First-principles data

At the DFT-r2SCAN level, the Σ11 (113)[1-10] symmetric tilt grain boundary in fluorite NiSi2 (remark: not checked against measurements) shows a grain boundary formation energy of 0.734 J/m^2 and an excess volume per unit interface area of 0.31 angstrom.
According to DFT-PBEsol, the Σ15 (5-12)[11-2] symmetric tilt grain boundary in CsCl-type NiAl (remark: not checked against measurements) has a σ$_{GB}$ (grain boundary energy) of 1.171 J/m^2.
At the DFT-PBEsol level, the (321) twin boundary in C11b MoSi2 (remark: not checked against measurements) shows a σ$_{GB}$ (grain boundary energy) of 1.575 J/m^2.
At the DFT-r2SCAN level, the Σ13 (510)[001] symmetric tilt grain boundary in bcc W (remark: this method missed its lab check) shows a grain boundary formation energy of 2.472 J/m^2 and an excess volume per unit interface area of 0.27 angstrom.
According to DFT-PBEsol, the Σ17 (223)[1-10] symmetric tilt grain boundary in fcc Au (remark: the same calculation in r2SCAN missed its lab check) has a σ$_{GB}$ (grain boundary energy) of 0.377 J/m^2.
At the DFT-r2SCAN level, the (101)[010] symmetric tilt grain boundary in rutile TiO2 (remark: not checked against measurements; may depend on the cell's size; a lower structure may exist) shows a σ$_{GB}$ (grain boundary energy) of 0.039 J/m^2 and an interfacial excess volume per unit area of -0.03 angstrom.
According to DFT-PBEsol, the asymmetric 50° (-3 0 1)/(-5 -1 8) GB in C11b-WSi$_2$ (remark: not checked against measurements; a lower structure may exist) has a grain boundary formation energy of 2.33 J/m^2.
At the DFT-r2SCAN level, the Σ9 (11 11 -1)/(-1-11)[1-10] asymmetric tilt grain boundary in fcc Cu (remark: this method missed its lab check) shows a grain boundary formation energy of 0.877 J/m^2 and an excess volume per unit interface area of 0.27 angstrom.
According to DFT-r2SCAN, the Σ65 (11 3 0)[001] symmetric tilt grain boundary in bcc Ta (remark: this method missed its lab check) has a grain boundary formation energy of 1.529 J/m^2 and an excess volume per unit interface area of 0.21 angstrom.
According to DFT-r2SCAN, the Σ13 (320)[001] symmetric tilt grain boundary in CsCl-type RhAl (remark: not checked against measurements) has a grain boundary formation energy of 1.682 J/m^2 and an excess volume per unit interface area of 0.47 angstrom.
At the DFT-r2SCAN level, the (312) twin boundary in θ-CuAl2 (remark: not checked against measurements) shows a σ$_{GB}$ (grain boundary energy) of 0.326 J/m^2 and an interfacial excess volume per unit area of -0.02 angstrom.
At the DFT-r2SCAN level, the (42-63) twin boundary in hexagonal close-packed ruthenium (remark: this method missed its lab check) shows a grain boundary formation energy of 2.094 J/m^2 and an excess volume per unit interface area of 0.30 angstrom.
At the DFT-r2SCAN level, the (032) twin boundary in the C54 phase of TiSi$_2$ (with a the shortest axis and c the longest) (remark: not checked against measurements) shows a grain boundary formation energy of 1.231 J/m^2 and an excess volume per unit interface area of 0.11 angstrom.
At the DFT-r2SCAN level, the (11-21) twin GB in TaN (WC prototype) (remark: not checked against measurements) shows a grain boundary formation energy of 2.446 J/m^2 and an excess volume per unit interface area of 0.28 angstrom.
At the RPBE level, the asymmetric 40.5° grain boundary (5 -14 3)/(-5 -13 6) (Σ23) in fcc Ir (remark: not checked against measurements) shows a grain boundary formation energy of 1.82 J/m^2.
According to DFT-r2SCAN, the asymmetric 81° grain boundary (4 -1 -3)/(2 -1 -15) in D023 Al3Zr (remark: not checked against measurements) has a grain boundary formation energy of 1.24 J/m^2.
At the DFT-r2SCAN level, the symmetric tilt grain boundary in hcp Os with tilt axis [1-210] and grain boundary plane (10-15) (remark: this method missed its lab check) shows a grain boundary formation energy of 2.269 J/m^2 and an excess volume per unit interface area of 0.29 angstrom.
At the DFT-r2SCAN level, the fcc Rh Σ3 [1-10] ATGB with (44-5)/(-2-27) planes (remark: this method missed its lab check) shows a grain boundary formation energy of 1.262 J/m^2 and an excess volume per unit interface area of 0.32 angstrom.
At the RPBE level, the Σ3 (110) twist grain boundary in CsCl-type RuAl (remark: not checked against measurements) shows a σ$_{GB}$ (grain boundary energy) of 0.610 J/m^2.
According to DFT-r2SCAN, the Σ37 (610)[001] symmetric tilt grain boundary in rock-salt TiN (remark: not checked against measurements) has a grain boundary formation energy of 2.129 J/m^2 and an excess volume per unit interface area of 1.06 angstrom.
According to RPBE, the twin boundary on (30-35) in WC-type MoP (remark: not checked against measurements) has a σ$_{GB}$ (grain boundary energy) of 1.291 J/m^2.
At the RPBE level, the Σ25 (430)[001] symmetric tilt grain boundary in CsCl-type IrAl (remark: not checked against measurements; a lower structure may exist; may depend on the cell's size) shows a σ$_{GB}$ (grain boundary energy) of 1.190 J/m^2.
According to DFT-PBEsol, the Σ29 (730)[001] symmetric tilt grain boundary in diamond-cubic Si (remark: not checked against measurements) has a σ$_{GB}$ (grain boundary energy) of 0.461 J/m^2.
At the RPBE level, the Σ9 (221) twin boundary in B20 CoSi (remark: not checked against measurements) shows a σ$_{GB}$ (grain boundary energy) of 1.079 J/m^2.